{"formula": "surface-bound Co(CH3N(CH3)CH2CHN(CH3)CH3)Cl2 on cobalt (0001)", "xc": "rev-vdW-DF2", "remark": "some starts fell apart, so it may be short-lived", "r(C–C) within the adsorbate [angstrom]": 1.53, "r_max(Co–Cl), adsorbate-internal bonds [angstrom]": 2.33}